[r2SCAN+rVV10] clean (111) surface of copper, surface Cu atom (bonded to 9 Cu, and to Se of the adsorbate; 0.1 Å above the adsorbate-free surface's top heavy atom) beside intact adsorbed H2Se, coverage = 1.14/nm2: shortest bond length Cu-Cu = 2.54 Å, longest bond length Cu-Cu = 2.56 Å, bond length Cu-Se (to the adsorbate) = 2.48 Å